Simulation summary

1. Ru2Al3 [I4/mmm], Cr migration by the vacancy mechanism, on Ru's site, paired with a vacancy of Ru: r²SCAN Q_Bader(Cr), lowest-energy state -0.05 e, Cr magnetic moment in the lowest-energy configuration 2.94 Bohr magnetons, defect-induced volume change upon relaxation, lowest-energy state 0.4 Å³, nearest chromium-aluminum separation in the lowest-energy state 2.56 Å, nearest chromium-ruthenium separation in the lowest-energy state 2.81 Å
2. zincblende gallium monoarsenide, (Te_As–V_Ga) defect complex, charge 0, spin 1, about C3v symmetry, nucleus: As with 3 Ga at 2.44 to 2.46 Å, with the most spin, mean of 3 alike: PBEsol on HSE06 geometries (remark: the ground state is unsure; probably depends on the cell's size) atomic spin population (Voronoi partitioning) 0.247 electrons
3. a-Ga2O3, one Ne atom, at one cell's bottleneck, in a ring of 6 Ga and 6 O atoms, centred 0.73 Å from the nearest atom of the undisturbed glass, closest contact Ne to Ga 2.31 Å, at the transition state: r2SCAN+rVV10 (remark: a learned potential made the glass; bonds of the glass change; the barrier is only a lower bound for its path; one of the path's saddles is unconfirmed, so the barrier may be too low; a lower path may be missing) Bader charge on Ne -0.06 e, maximum host-atom displacement 1.68 Å, distortion energy of the glass matrix 2.32 eV, residual network strain energy once the penetrant is removed 0.66 eV
4. S vacancy with added F near the interface of h-BN on monolayer MoS2, 1.5 Å from interface 1 in monolayer MoS2: HSE06+D3(BJ) (remark: one site in one model; includes a wider rearrangement of the stack; this method missed its lab check) energy separation from the monolayer MoS2 VBM up to the (+1/0) transition level 1.18 eV, energy separation from the monolayer MoS2 VBM up to the (0/-1) transition level 2.08 eV
5. gaseous AlMeBr2, name: dibromo(methyl)aluminium: G0W0@ωB97X-D3(BJ)//ωB97X-D3(BJ) (remark: not checked against measurements) binding energy of occupied level 8, counted from the highest, with levels of like energy grouped 14.6 eV, binding energy of occupied level 9, counted from the highest, with levels of like energy grouped 22.7 eV, binding energy of occupied level 10, counted from the highest, with levels of like energy grouped 24.1 eV
6. MgZn7Se8 [F-43m], Hf_Zn center, atomically ordered alloy, substitution at the 4b Wyckoff site, 4 neighbouring Se atoms, average site–Se distance 2.47 Å: DD-RSH-CAM shortest Hf–Se bond length, q = +2 2.52 Å, off-center displacement of Hf (charge state +2) 0.03 Å, shortest Hf–Se bond length, q = +1 2.58 Å, off-center displacement of Hf (charge state +1) 0.01 Å, shortest Hf–Se bond length, q = 0 2.60 Å, off-center displacement of Hf (charge state 0) 0.01 Å
7. net deposition reaction 5TiF4(g) + 13SiH3CH3(g) = Ti5Si3(s) + 10SiH2F2(g) + 3H2(g) + 13CH4(g): CCSD(T) with measured sublimation enthalpies and rev-vdW-DF2's formation energy of the solid reaction enthalpy ΔH at T = 298 K -10.10 eV
8. EtOH adsorbed on amorphous Ta2O5 with 4.7 OH per nm², undissociated, 0.79 molecules/nm²: ωB97M-V//r2SCAN+rVV10 (remark: not checked against measurements; one small patch, and a learned potential made the glass; the surface is metastable, as it has a lower form) energy of adsorption, negative when adsorption is favorable -1.06 eV
9. CH3CH2OH(ads) → CH3CHOH(ads) + H(ads) on Ir(111) at a Cl precoverage of 7.8 nm⁻², slab cell with a surface area of 1.03 nm²: optB88-vdW//rev-vdW-DF2 (remark: the same calculation in rev-vdW-DF2 missed its lab check on clean surfaces' barriers; the layer rearranges into a higher form than its reference, and a lower one may exist; the search may have missed a lower arrangement of the layer; the barrier may be too low, as DFT didn't follow the whole path) Ea from the adsorbed reactant 1.07 eV
10. Nb4N3 [I4/mmm], dissolved Fe, rich limits set by the pure elements or spontaneous vacancies, ignoring other compounds: PBEsol on r2SCAN geometries (remark: the same calculation in r2SCAN missed its lab check) equilibrium Ea for Nb-vacancy-assisted diffusion from the ground-state site, Nb-rich 5.35 eV, activation energy for Nb-vacancy-mediated diffusion at equilibrium under N-rich conditions, referenced to the most stable site 3.32 eV
11. RhAl (rhodium aluminide) [Pm-3m], vacancy-mediated Mn diffusion, substituting for Rh, as a complex with a vacant Rh site: r²SCAN (remark: this method missed its lab check; an upper bound) extrinsic diffusion activation energy (fixed vacancy concentration) 3.48 eV
12. OH⁻/N(CH3)4⁺ etching of the Ge-H bond of the Ge(SiH3)3-H cluster (model for SiGe) in water, with 3 extra waters treated explicitly, 1 mol L⁻¹ preassembled etchant, direct pathway involving no adduct: ωB97M-V/C-PCM//B3LYP-D4 (remark: this method missed its lab check; the change with temperature is unreliable; rough, as its top isn't a saddle; ωB97M-V's barriers for Ge and SiGe are far above those from measured etch rates) log₁₀(k_TST/s⁻¹) per bond (80 °C, [preassociated etchant] = 1 M) -6.3
13. amorphous InZnO_x (In/Zn = 1/2), O atom (bonded to 2 In and 2 Zn; 3.09 Å from the defect) at an O vacancy (charge +2; the missing O was bonded to 1 In and 3 Zn; nearest metals Zn at 1.8 Å, In at 2.5 Å, Zn at 2.5 Å, Zn at 2.6 Å and In at 3.3 Å): r²SCAN (remark: such values missed their lab check; a learned potential made the glass; includes a lasting rearrangement of the glass) ¹⁷O C_Q 1.59 MHz, quadrupole asymmetry parameter η 0.46
14. amorphous 1:3:2 indium-gallium-zinc oxide, O atom (bonded to 1 In, 2 Ga and 1 Zn; 3.99 Å from the defect) at interstitial H (charge +1; as a hydroxyl; nearest metals Zn at 2.2 Å, Zn at 2.4 Å, In at 2.6 Å, Zn at 2.6 Å and Ga at 2.9 Å): LAK on r2SCAN geometries (remark: such values missed their lab check; a learned potential made the glass; the sign means little, as η is near 1) ¹⁷O C_Q -2.01 MHz
15. gas-phase dissociative ionization e⁻ + LaH(NMe2)2 → LaH(NMe2) + NMe2⁺ (rearranged) + 2 e⁻: ωB97M-V//ωB97X-D3(BJ) (remark: not checked against measurements) 0 K thermochemical threshold energy 9.38 eV
16. interstitial H near the interface of amorphous ZrO2 on amorphous Al2O3, 4.2 Å into the amorphous ZrO2 from interface 2, bonded to 1 O at charge +1, bonded to 2 Zr at charge -2, Fermi level at the VBM of amorphous ZrO2, against H2 molecules: r²SCAN (remark: one site in one model; not checked against measurements) defect formation energy in charge state +1 -2.28 eV, defect formation energy in charge state -1 3.36 eV, defect formation energy in charge state -2 7.37 eV
17. Ni2Si (dinickel silicide) [Pnma], Zr_Si center, element-rich limits at μi = μi(pure element) or where a vacancy formation energy reaches zero, other compounds neglected: r²SCAN (remark: not checked against measurements) Zr impurity formation energy in the Ni-rich limit, referenced to bulk Zr -0.28 eV, Zr impurity formation energy in the Si-rich limit, referenced to bulk Zr 1.30 eV
18. SiC [P63mc], Mg on Si's site at the Si core of the Frank partial of vacancy type, 4H polytype, Burgers vector 1/4[0001], line along ⟨11-20⟩, fault plane (0001), lowest core structure found, one defect per 12.3 Å of line: r²SCAN (remark: this method missed its lab check in Si; the clean core has a lower form, which was corrected for; the core shifts or is rebuilt, so it depends on the defects' spacing) binding energy to the dislocation (positive = attractive) for a mid-gap Fermi level, charge state 0 at the core and -2 in the bulk 2.60 eV, segregation energy to the dislocation for charge state +1, sign chosen so that positive means attraction 4.46 eV, segregation energy to the dislocation for charge state 0, sign chosen so that positive means attraction 3.90 eV, segregation energy to the dislocation for charge state -1, sign chosen so that positive means attraction 3.00 eV, segregation energy to the dislocation for charge state -2, sign chosen so that positive means attraction 2.11 eV
19. monoclinic (P21/c) HfO2 with Al on 6.25% of the cation sites and H on 3.12% of the anion sites, stress-free, one quasi-random Hf30Al2O62H2 cell: r2SCAN+rVV10 (remark: not checked against measurements) shortest edge length of the pseudo-cubic unit cell 5.097 Å, intermediate-length cell edge in the pseudocubic setting 5.139 Å, longest pseudocubic lattice constant 5.256 Å
20. amorphous Ga-Zn oxide (Ga:Zn = 2:1), Zn atom (bonded to 4 O; 3.50 Å from the defect) at an O vacancy holding one H (charge -1; as H on metal; the missing O was bonded to 2 Ga and 2 Zn; nearest metals Ga at 1.6 Å, Ga at 2.1 Å, Zn at 2.4 Å, Zn at 3.3 Å and Zn at 3.4 Å): r²SCAN (remark: such values missed their lab check; a learned potential made the glass; metals trap two of the electrons; includes a lasting rearrangement of the glass; the sign means little, as η is near 1) ⁶⁷Zn quadrupolar coupling constant C_Q 14.1 MHz, quadrupole asymmetry parameter η 0.99
21. indium monoantimonide-I, Co_i center, chemical potentials referenced to the elemental phases: rev-vdW-DF2 with HSE06 band edges (remark: an unsure finite-size correction; a lower state may be missing; not checked against measurements) defect formation energy with EF halfway between the VBM and CBM 2.04 eV, thermodynamically stable charge state at EF = E_VBM + Eg/2 1 e
22. one Ti atom on free-standing monolayer 1T-PtS2 with two S vacancies, one in each face and as close as they can be, at its deepest site: r2SCAN+rVV10 (remark: a lower state that displaces an atom of the sheet isn't counted) atom-to-midplane distance of the sheet 0.76 Å, Bader charge of Ti 1.68 e, shortest Ti-S distance 2.29 Å, shortest Ti-Pt distance 2.31 Å
23. diamond cubic elemental silicon [Fd-3m], (Se_Si–Te_Si) defect complex, charge +2, atom: Si with 3 Si at 2.34 to 2.35 Å and 1 Se at 2.40 Å, 2.4 Å from the defect: PBEsol ΔSCF on r2SCAN geometries (remark: such values missed their lab check; one k-point can split like atoms by about 0.3 eV; the frozen core may make Si's shifts 10 to 20% too large; less sure, as charge may have moved towards the hole) Si 2p core-level shift (CLS) referenced to the ideal bulk crystal 1.13 eV
24. Mg+Si co-substituted Al0.67Sc0.33N in the zinc blende structure (cation site fractions: Mg 2.08%, Si 2.08%), zero stress, one Al30Sc16SiMgN48 special quasirandom structure (SQS): r2SCAN+rVV10 CN_eff(Si) 4.0, mean Si bond length 1.788 Å, CN_eff(N) 3.8, mean N bond length 1.947 Å